Calculated properties

Crystal; Space group; Functional; Remark; Enthalpy of formation [eV atom⁻¹]
Hf2Co; I4/mcm; SCAN; doubtful: it includes the strain energy of another functional's geometry; -0.29
Ta2Zn2C; R-3m; GGA-PBEsol; -; -0.25
Mg2SiSe4; Fd-3m; r²SCAN; -; -0.94
KCdCO3H; P-6m2; r²SCAN; -; -1.33
Mo4Pd3Pt; Fmm2; SOGGA; -; -0.13
TiMo2S2Se4; P3m1; MS-B86bl; doubtful: it includes the strain energy of another functional's geometry; -0.77
Sr2Pd3MgBi4; P-4m2; LDA+SOC; doubtful: it includes the strain energy of another functional's geometry; -0.56
ZrScP4; P6/mmm; LAK; doubtful: it includes the strain energy of another functional's geometry; -0.31
Ag4In3; I4/mmm; SOGGA11; -; -0.04
ReMo2PtTe8; P2/m; r²SCAN+rVV10; -; -0.03
ZrTaNbMoS8; Pmm2; TM; doubtful: it includes the strain energy of another functional's geometry; -1.15
C2H8ClNOGe; P-1; PBEsol+D3(BJ); doubtful: it includes the strain energy of another functional's geometry; -0.26